Calculated properties

HSE06 gives interstitial H near the interface of Si3N4 on Si(001) (2.1 Å into the Si from interface 1, bonded to 1 Si at charge +1, bonded to 1 Si at charge -1) (remark: one site in one model; this method missed its lab check) an isotropic hyperfine coupling constant A_iso of the 29Si nucleus with the most spin density, charge state 0 of -309.3 MHz.
HSE06 predicts that V_O near the interfaces of a Hf0.5Zr0.5O2/SiO2 bilayer on Si(001) (2.6 Å into the amorphous SiO2 from interface 3, the second interface of SiO2 with Hf0.5Zr0.5O2, at a site bonded to 1 Hf + 1 Si) (remark: one site in one model; this method missed its lab check) has an isotropic hyperfine coupling constant A_iso of the 29Si nucleus with the most spin density, charge state +1 of -665.7 MHz.